Computed values

crystal  space group  system  method  result
cubic Cr2GaSe4  Fd-3m, no. 227  neutral point defect Se_{i}, 28-atom cell  GGA-PBEsol  density of states within about 0.4 eV of the Fermi level 0.328 states/eV per atom; spin polarisation near the Fermi level 7.44 %; net spin moment of the cell 24.23 μB; largest spin moment on one atom 3.005 μB
hexagonal Sc3Ru2IrAl3  P-62m, no. 189  neutral point defect V_{Ru}, 27-atom cell  r²SCAN  density of states within about 0.4 eV of the Fermi level 0.628 states/eV per atom